Sn4Hg2Se3Te3 in Pm | PET-MAD-S 1.6 (machine-learned potential) | cell volume per atom 31.6 Å³ per atom
Sr3Au6Zn3AlGa2 in F222 | PET-OMat-S (machine-learned potential) | cell volume per atom 22.2 Å³ per atom